Simulation summary

r2SCAN meta-GGA predicts that Sr3Cu4Al4 (space group I-43m, cubic) has a reflectance at 450 nm of 52 %, a reflectance at 550 nm of 59 %, a reflectance at 633 nm of 60 % and a reflectance at 650 nm of 60 %.